According to r2SCAN ΔSCF on r2SCAN+rVV10 geometries, an In atom (bonded to 3 C, and to N of the surface) of intact adsorbed InMe3 on β-Si3N4(10-10) with 4.5 NH2 and 4.5 NH per nm² (coverage 0.76 per nm²) (remark: its lab check passed, but had no case like this; its calibration, in a metal, may not carry over) has an In 3d5/2 binding energy (referenced to the vacuum level of the adsorbate-free surface, calibrated to one measured line) of 448.02 eV.
At the r2SCAN ΔSCF on r2SCAN+rVV10 geometries level, a surface In atom (bonded to 4 O, and to O of the adsorbate; 0.7 Å below the adsorbate-free surface's top heavy atom) beside the adsorbed product of the step O-In(acac)2* + H2O → O-In(OH)(acac)* + Hacac (earlier: In(acac)3 binds at O-H and loses acac as Hacac) on non-crystalline InGaZnO$_4$ carrying 6.9 OH per nm² of surface (surface coverage 0.86 nm⁻²) (remark: its lab check passed, but had no case like this; one small patch, and a learned potential made the glass; the surface is metastable, as it has a lower form; its calibration, in a metal, may not carry over; the product may have lower forms) shows an In 3d5/2 binding energy (referenced to the vacuum level of the adsorbate-free surface, calibrated to one measured line) of 449.02 eV.
At the PBEsol ΔSCF on r2SCAN+rVV10 geometries level, an In atom (in C2H6InO3; bonded to 2 C, and to 2 O of the surface) of the adsorbed product of the step O-InMe2* + O3 → O-InMe(CH2-OOOH)* (earlier: InMe3 binds at O-H and loses Me as CH4) on bixbyite (Ia-3) In$_2$O$_3$ with a hydroxylated (111) face carrying bridging OH at an areal density of 3.4 nm⁻² (surface coverage 0.56 nm⁻²) (remark: its lab check passed, but had no case like this; its calibration, in a metal, may not carry over; the product may have lower forms) shows an In 3d5/2 binding energy (referenced to the vacuum level of the adsorbate-free surface, calibrated to one measured line) of 449.18 eV.
At the r2SCAN ΔSCF on r2SCAN+rVV10 geometries level, an In atom (in C2H6In; bonded to 2 C, and to 2 O of the surface) of the adsorbed product of the step O-H* + InMe3 → O-InMe2* + CH4 on Ge(100)-2×1 surface saturated with H–Ge–Ge–OH dimers, all oriented the same way within a row (surface coverage 0.78 nm⁻²) (remark: its lab check passed, but had no case like this; its calibration, in a metal, may not carry over; the product may have lower forms) shows an In 3d5/2 binding energy (referenced to the vacuum level of the adsorbate-free surface, calibrated to one measured line) of 449.19 eV.
According to r2SCAN ΔSCF on r2SCAN+rVV10 geometries, an In atom (bonded to 3 C, and to O of the surface) of intact adsorbed InMe3 on α-quartz SiO$_2$(10$\bar{1}$0) with 7.6 vicinal ≡Si-OH per nm² (surface coverage 0.76 nm⁻²) (remark: its lab check passed, but had no case like this; its calibration, in a metal, may not carry over) has an In 3d5/2 binding energy (referenced to the vacuum level of the adsorbate-free surface, calibrated to one measured line) of 449.55 eV.